Computed values

According to LDA (VWN), ordered Co₂Hf₀.₅Zr₀.₅Ge₂ in Cmmm (remark: doubtful: it includes the strain energy of another functional's geometry) has a mixing energy relative to Co₂ZrGe₂ and Co₂HfGe₂ in the I4/mmm structure of 0.066 meV per atom.